DFT results

[r²SCAN] Al-site Ti at the [1-10] symmetric tilt Σ3 (112) grain boundary in CsCl-type IrAl, Γ = 1/0.88 atoms/nm² (remark: not checked against measurements): free-surface minus interface segregation energy per solute atom (Rice-Wang, negative = embrittling), with the most stable site on either fracture surface = -0.27 eV, change in work of separation per area, solute in the most favourable surface site on either side of the fracture = -0.05 J/m^2, surface segregation energy from a substitutional site in bulk IrAl, solute at its most stable site on either fracture surface (negative if bound) = -0.56 eV
[rev-vdW-DF2] Al(C2H5)(EtCp) adsorbed on Al-terminated RuAl(100) (remark: this method missed its lab check): formation energy w.r.t. Al(s) + CH4(g) + H2(g) = 7.22 eV